According to LAK, HfTa3C4 [Pm-3m] has a density of states N(E) averaged over approximately E_F ± 0.4 eV of 0.307 states/eV per atom.
According to LDA (VWN), L10 NiPd [P4/mmm] has a density of states N(E) averaged over approximately E_F ± 0.4 eV of 1.552 states/eV per atom, an electron spin polarization in an energy window around E_F of -51.80 % and a max. atomic spin moment m_s of 0.756 μ_B.
According to r²SCAN, neutral arsenic on the iridium site in IrNiAs [P4/nmm] (24-atom cell) has a density of states N(E) averaged over approximately E_F ± 0.4 eV of 0.335 states/eV per atom.
At the r²SCAN level, Si2CGe [P3m1] shows a density of states N(E) averaged over approximately E_F ± 0.4 eV of 0.142 states/eV per atom.
At the LDA level, a neutral missing cobalt atom (site 1 of 2) in Co3NiSi8 [Pmmm] (24-atom cell) shows a density of states N(E) averaged over approximately E_F ± 0.4 eV of 0.268 states/eV per atom.
At the PBEsol level, substitutional gallium on the iron site in FePtPdNi [Pmmm] (12.5% Ga) shows a density of states N(E) averaged over approximately E_F ± 0.4 eV of 0.910 states/eV per atom, an electron spin polarization in an energy window around E_F of -46.07 %, a total spin magnetic moment of the cell of 33.14 μ_B and a max. atomic spin moment m_s of 3.126 μ_B.
At the PBEsol level, CoIrNi2Si4 [P2_1/m] shows a density of states N(E) averaged over approximately E_F ± 0.4 eV of 0.344 states/eV per atom.
According to PBE, NbSiC2 [P6_3mc] has a density of states N(E) averaged over approximately E_F ± 0.4 eV of 0.380 states/eV per atom.
At the PBE level, V6SnSi [Pm-3] (remark: doubtful) shows a density of states N(E) averaged over approximately E_F ± 0.4 eV of 1.133 states/eV per atom.
According to GFN1-xTB (tight binding), TiPtSe4 [P-3m1] (remark: doubtful: it relaxed to a cell whose proportions differ from the given one's by over 8%) has a density of states N(E) averaged over approximately E_F ± 0.4 eV of 0.909 states/eV per atom.
At the BLYP level, FeB-type zirconium monosilicide shows a density of states N(E) averaged over approximately E_F ± 0.4 eV of 0.311 states/eV per atom.
At the PBEsol level, an orthorhombic platinum silicide(010) slab [Pnma] (9.1 Å film) shows a density of states N(E) averaged over approximately E_F ± 0.4 eV of 0.378 states/eV per atom.
According to vdW-DF, In2Ga2AsPSb2 [Cm] has a density of states N(E) averaged over approximately E_F ± 0.4 eV of 0.079 states/eV per atom.
According to PBEsol, Ru3Sb [Pm-3m] has a density of states N(E) averaged over approximately E_F ± 0.4 eV of 1.558 states/eV per atom.
At the PBEsol level, a neutral gallium self-interstitial in GaBPAs [P3m1] (36-atom cell) shows a density of states N(E) averaged over approximately E_F ± 0.4 eV of 0.127 states/eV per atom.
According to PBEsol, Cr substituting for V in TiVO4 [Cmmm] (1 in 4) has a density of states N(E) averaged over approximately E_F ± 0.4 eV of 0.357 states/eV per atom, an electron spin polarization in an energy window around E_F of 83.96 %, a total spin magnetic moment of the cell of 4.998 μ_B and a max. atomic spin moment m_s of 2.494 μ_B.